| Formula | Space group | System | Method | Remark | Surface energy per unit area [J m-2] |
|---|---|---|---|---|---|
| hexagonal PdHfSi | P-62m | (10-10) face, 13.2 Å thick layer | rev-vdW-DF2 | doubtful: it includes the strain energy of another functional's geometry | 2.21 |